When Au₂RuO₃ [P6/mmm, #191] is calculated with r2SCAN, the calculated band gap is 0.00 eV. When La₃MoO₆ [C2/m, #12] is calculated with r2SCAN, the calculated band gap is 1.34 eV. When CuO [P4₂/m, #84] is calculated with r2SCAN+U, the calculated band gap is 1.10 eV. When NiGaTe₂ [I4/mmm, #139] is calculated with r2SCAN+rVV10, the calculated band gap is 0.00 eV. We ran r2SCAN on SmPd₂Al₂ [P4/nmm, #129] (remark: 4f levels left out) and found that its calculated band gap is 0.00 eV. When Cd₂ZnBiSb [R3m, #160] is calculated with r2SCAN+D4, the calculated band gap is 0.00 eV. When Sr2LaTaO6 [P1] is calculated with HSE06, the calculated band gap is 5.34 eV. We ran HSE06 on In₃Te₄Br [Cm, #8] and found that its calculated band gap is 1.21 eV. When MnGeSi2N5 [P21/c] is calculated with r2SCAN, the calculated band gap is 1.22 eV. We ran r2SCAN+U on Fe2VO5 [P4122] and found that its calculated band gap is 0.88 eV. We ran HSE06 on AgAl₃As₂Se₂ [P4̄m2, #115] and found that its calculated band gap is 2.07 eV. When Sr₄Ca₄Ti₃Ge₅O₂₄ [I4₁/a, #88] is calculated with HSE06, the calculated band gap is 4.12 eV. When Pt₃SnSe₆ [P3m1, #156] (spin polarisation off) is calculated with r2SCAN+rVV10, the calculated band gap is 0.00 eV. In the lab, B4C (R-3m) shows a band gap of 2.09 eV (boron carbide, exact stoichiometry not stated; later revised value). When B₄C [Cc, #9] is calculated with HSE06, the calculated band gap is 3.95 eV. When LiMg3BiTe2 [Pmn21] is calculated with HSE06, the calculated band gap is 1.57 eV. When YZn₂AlSe₅ [R3m, #160] is calculated with HSE06, the calculated band gap is 1.11 eV. We ran r2SCAN+rVV10 on Ca₃C₃Te [P6̄m2, #187] and found that its calculated band gap is 0.96 eV. We ran GW (G0W0@r2SCAN) on Pb₃SnTe₄ [P4/mmm, #123] and found that its calculated band gap is 0.71 eV. When GeSiON₂ [Cm, #8] is calculated with HSE06, the calculated band gap is 5.26 eV. When NaCuMn₃Se₄ [P4̄3m, #215] is calculated with HSE06, the calculated band gap is 2.82 eV. When Be4BP [I41/amd] is calculated with HSE06, the calculated band gap is 0.13 eV. We ran r2SCAN on CaNi₂H₂ [I4/mmm, #139] and found that its calculated band gap is 0.00 eV. We ran HSE06 on BaLa3Y2ScHfO12 [P1] and found that its calculated band gap is 6.03 eV. When In₆As₁₀O₂₃ [Cm, #8] (start: HSE06) is calculated with GW (G0W0@HSE06), the calculated band gap is 3.20 eV. When CsTe3I [P4/nmm] is calculated with r2SCAN, the calculated band gap is 0.00 eV. As measured, FeSe2 (orthorhombic, Pnnm) has a band gap of 1.0 eV. When FeSe2 [I-42d] is calculated with r2SCAN, the calculated band gap is 0.00 eV. We ran r2SCAN on CoZr₂Ta₂N₆ [Pmmn, #59] and found that its calculated band gap is 0.00 eV. We ran r2SCAN+rVV10 on Mg₃SiPN₅ [P2₁2₁2₁, #19] and found that its calculated band gap is 4.18 eV. Experimentally, YTiO3 (Pnma) has a band gap of 1.0 eV (orthorhombic perovskite, Mott gap). We ran r2SCAN+U on perovskite YTiO₃ [Pnma, #62] and found that its calculated band gap is 1.20 eV. Experimentally, Bi2O3 (P21/c) has a band gap of 2.8 eV (approximate). We ran r2SCAN on Bi₂O₃ [Ama2, #40] (spin polarisation off) and found that its calculated band gap is 3.23 eV. When RbFeMoO₅ [P2₁, #4] is calculated with HSE06, the calculated band gap is 4.21 eV. When RbN2 [Immm] is calculated with r2SCAN, the calculated band gap is 0.00 eV.